Calculated properties

LDA gives Pt2P [Fm-3m] (remark: doubtful: the cell is unstable against strain in DFT) an elastic constant C11 of 133.7 GPa, an elastic constant C12 of 277.4 GPa and an elastic constant C44 of 33.68 GPa.
GGA-PBEsol gives Ge3Si3N8 [C2] (remark: doubtful) a hole mass (harmonic mean over directions) of 1.352 m_e.
MACE-MPA-0 (machine-learned potential) gives YLiOSe [P3m1] an elastic constant C11 of 100.7 GPa, an elastic constant C12 of 68.72 GPa, an elastic constant C13 of 34.37 GPa, an elastic constant C33 of 204.3 GPa and an elastic constant C44 of -8.99 GPa.
GGA-PBE predicts that Hf2TiGeSi4 [Pm] (-1.2% uniaxial strain along [010]) has a longest distance from Hf to its first shell of neighbours of 3.107 Å and a mean transverse strain of 0.390 %.